Calculated properties

Crystal & Space group & Theory & Lowest optical phonon at the zone centre (negative if imaginary) [cm⁻¹] \\
\hline
trigonal intermetallic NbTa$_{2}$ & P-3m1, no. 164 & PET-OMat-S (machine-learned potential) & 84.72 \\
monoclinic NaP$_{2}$SbSe$_{6}$ & C2, no. 5 & MACE-MPA-0+D3(BJ) (machine-learned potential) & 15.21 \\